DFT results

compound & symmetry & theory & result \\
\hline
K$_{3}$Na$_{3}$CoF$_{8}$ & #166 & r2SCAN+U & electron density of states mass 13 m_e; effective density of conduction states at 300 K 1.2e+21 per cm³; distance to the next conduction band of its spin 0.38 eV; distance to the conduction bottom of the other spin 0.27 eV; hole density of states mass 27 m_e; effective density of valence states at 300 K 3.6e+21 per cm³ \\
LaCuZnP$_{2}$ & #156 & DFT-r2SCAN & electron mass (in the ab plane) 0.43 m_e; electron mass (along c) 0.27 m_e \\
Ag$_{2}$Au$_{3}$Al$_{2}$ & #12 & DFT-r2SCAN & states at Fermi level with spin-orbit coupling 0.26 per eV per atom \\
La$_{3}$Pd$_{2}$Cu & #11 & DFT-r2SCAN & electrons per atom (filled shells, Cu 3d) 9.7; band centre from the Fermi level (filled shells, Cu 3d) -3.11 eV \\
RhPd$_{7}$Pt$_{4}$ & #164 & DFT-r2SCAN & magnetisation 0.30 T; spin polarisation at Fermi level -25 % \\
SnV$_{2}$Br$_{6}$ & #12 & r2SCAN+U+rVV10 shifted to the HSE06 gap & onset of direct absorption at 1 per μm 3.25 eV; calculated onset above band gap 0.23 eV; onset of direct absorption at 10 per μm 3.99 eV; direct absorption at 589 nm 0.00 per μm; efficiency of an ideal solar cell 0.5 μm thick by direct absorption 2.4 % \\
BaPt$_{4}$As$_{6}$ & #15 & DFT-r2SCAN & electrons per atom (filled shells, Ba 5p) 6.0; band centre from the valence band top (filled shells, Ba 5p) -13.26 eV; electrons per atom (filled shells, Pt 5d) 8.9; band centre from the valence band top (filled shells, Pt 5d) -3.54 eV; electrons per atom (filled shells, As 4s) 1.7; band centre from the valence band top (filled shells, As 4s) -11.23 eV \\
C$_{15}$H$_{10}$ClN$_{3}$O$_{5}$ & #2 & r2SCAN+rVV10 & mean electron effective mass 8.00 m_e \\
Sc$_{2}$Hf$_{6}$Zr & #12 & DFT-r2SCAN & absorption of a small sphere in water (400 to 700 nm) 16 μm²/μm³; absorption of a small sphere in water (700 to 1350 nm) 5.1 μm²/μm³ \\
Li$_{4}$CoPoO$_{6}$ & #5 & r2SCAN+U & net magnetic moment 0.00 μB/atom \\
LaRh2O6 & P-31m & DFT-r2SCAN & field gradient Vzz (O) -5.79 ×10²¹ V/m²; field gradient's asymmetry (O) 0.73; quadrupole coupling size (O) 3.58 MHz; highest NQR line (O) 0.991 MHz \\
Cs$_{2}$MnZrS$_{4}$ & #70 & r2SCAN+rVV10 & distance to the next valence band of its spin 0.00 eV \\
Ba$_{4}$PdZn & #15 & DFT-r2SCAN & formation energy -0.23 eV/atom \\
La$_{4}$Pd$_{12}$Cu & #229 & DFT-r2SCAN & formation energy -0.79 eV/atom \\
C21H19N3O4 & P1 & r2SCAN+rVV10 & bulk over shear modulus 2.80; longitudinal sound speed 3.67 km/s; transverse sound speed 1.81 km/s; mean sound speed 2.03 km/s; Debye temperature 288 K; minimum lattice thermal conductivity 0.92 W/(m K) \\
Tm$_{3}$InS$_{6}$ & #58 & DFT-r2SCAN & hole mass (along b) 1.1 m_e; hole mass (along c) 1.1 m_e; hole mass (along a) 1.2 m_e \\
CuGaAl4 & I41/amd & DFT-r2SCAN & mean Bader basin volume (Cu) 28.9 Å³; mean Bader basin volume (Ga) 30.6 Å³; mean Bader basin volume (Al) 10.7 Å³ \\
HfOsBe$_{4}$ & #216 & DFT-r2SCAN & volume 10.9 Å³/atom \\
SnTe & Pm-3m & r2SCAN+rVV10 & band centre from the Fermi level (filled shells, Te 5p) -2.51 eV \\
Rb2AgBr3Cl & Amm2 & DFT-HSE06 & calculated least direct gap 1.38 eV \\
Pd$_{5}$InTe & #123 & DFT-r2SCAN & interband ε2 (3 eV) 8.7; interband ε2 (5 eV) 5.4 \\
CoFeTi$_{4}$S$_{8}$ & #2 & DFT-r2SCAN & nearest neighbours (Co–S) 2.38 Å; nearest neighbours (Fe–S) 2.40 Å; nearest neighbours (Ti–S) 2.41 Å \\
SrLa$_{5}$As$_{6}$ & #12 & r2SCAN+rVV10 & nearest neighbours (La–As) 3.03 Å; nearest neighbours (Sr–As) 3.16 Å \\
Zr$_{3}$Rh$_{4}$Sn & #6 & DFT-r2SCAN & plasma frequency 2.60 eV; rms Fermi velocity 3.05 ×10⁵ m/s; resistivity times mean free path 23.5 ×10⁻¹⁶ Ω m²; lowest plasma frequency 2.37 eV; highest plasma frequency 2.74 eV; resistivity times mean free path along best axis 21.1 ×10⁻¹⁶ Ω m² \\
Be$_{2}$GeSiAs$_{4}$ & #82 & r2SCAN shifted to the HSE06 gap & refractive index at 589 nm (across c) 3.61; refractive index at 589 nm (along c) 3.58 \\
lithium formate monohydrate (CH$_{3}$LiO$_{3}$) & - & r2SCAN+rVV10 & shear modulus 8.9 GPa; Young's modulus 23.9 GPa; Poisson ratio 0.34; density 1.59 g/cm³; hydrostatic bulk modulus 21.5 GPa; universal anisotropy index 2.0 \\
C12H12CaN2O8 & P21/c & r2SCAN+rVV10 & elastic constant (C11) 27.5 GPa; elastic constant (C12) 9.2 GPa; elastic constant (C13) 17.0 GPa; elastic constant (C22) 53.8 GPa; elastic constant (C23) 20.4 GPa; elastic constant (C33) 36.1 GPa \\
Sr$_{5}$Bi$_{2}$OS & #123 & r2SCAN+rVV10 & gap slope with pressure -42.8 meV/GPa; calculated gap slope with log volume 1.88 eV; calculated least direct gap slope with log volume 1.88 eV; hydrostatic bulk modulus 43.9 GPa \\
PbInAlCl$_{6}$ & #149 & r2SCAN+rVV10 & nearest neighbours (Al–Cl) 2.34 Å; nearest neighbours (Pb–Cl) 2.88 Å; nearest neighbours (In–Cl) 3.14 Å \\
Nb$_{4}$SiTe$_{4}$ & #55 & r2SCAN+rVV10 & calculated band gap 0.00 eV \\
Ba$_{3}$Pd$_{7}$Al$_{2}$ & #166 & DFT-r2SCAN & interband ε2 (0.5 eV) 69; interband ε2 (0.75 eV) 31; interband ε2 (1 eV) 22; interband ε2 (1.25 eV) 15; interband ε2 (1.5 eV) 20; interband ε2 (2 eV) 15 \\
Y$_{5}$SbTe$_{5}$ & #12 & r2SCAN+rVV10 & colour CIELAB (L*) 57; colour CIELAB (a*) -1; colour CIELAB (b*) -9; colour CIELAB (C*) 9 \\